First-principles data

zinc-blende aluminum monophosphide (+2% (001) biaxial strain) was studied in DFT (PBE), where its calculated bandgap energy equals 1.42 eV. Experimentally, unstrained AlP (F-43m) has a band gap of 2.45 eV (300 K, indirect).

ordered GaAs₀.₇₅Sb₀.₂₅ (#121) was studied in HSE06 hybrid DFT, where its calculated bandgap energy equals 1.07 eV. When GaAs0.75Sb0.25 (alloy, F-43m) is measured, the band gap is 1.08 eV (film, 300 K, photoemission).

B1 silver monobromide was studied in optB88-vdW, where its calculated bandgap energy equals 0.93 eV. Experiment gives it a band gap of 2.6 eV (NaCl structure, 298 K).

InAg₂Au (#187) was studied in r2SCAN meta-GGA, where its calculated bandgap energy equals 0.00 eV.

Within HSE06@PBE, alpha-magnesium dihydride is found to have a calculated bandgap energy of 4.81 eV.

Within HSE06 hybrid DFT, sodium monoxide (#225) is found to have a calculated bandgap energy of 3.40 eV.

Within TPSS, B1 zinc monoselenide is found to have a calculated bandgap energy of 0.00 eV. Measurements on ZnSe (F-43m) find a band gap of 2.67 eV (300 K, direct).

Within HSE06@PBE, rock-salt potassium fluoride is found to have a calculated bandgap energy of 8.44 eV. Measurements on it find a band gap of 11.0 eV (rock-salt, approximate).